DFT results

Within r2SCAN meta-GGA, a (001) slab of Ni<sub>3</sub>Sn (Pmmn) (without spin polarization) is found to have a work function of 4.70 eV.
OsSbTe (P21/c) was studied in AMSET without the carriers' screening of phonons (r²SCAN's bands fitted to HSE06's, with spin-orbit coupling), where its mobility of electrons at 300 K by AMSET equals 22 cm²/(V s), its peak power factor with electrons at 300 K by AMSET equals 5.8 μW/(cm K²), its Seebeck coefficient with 10¹⁹ electrons per cm³ at 300 K by AMSET equals -331 μV/K, its peak figure of merit with electrons at 300 K for an assumed lattice equals 0.15, its mobility of electrons at 300 K by AMSET along the second-best axis equals 17 cm²/(V s) and its rate at which polar phonons scatter electrons in the pure crystal at 300 K equals 42.3 per ps.